Simulation summary

[r2SCAN+rVV10] KNaMg₂H₃F₃ in R3̄m, #166: energy of formation = -1.93 eV per atom
[r²SCAN] LiTaWO₆ in R3, #146: energy of formation = -2.66 eV per atom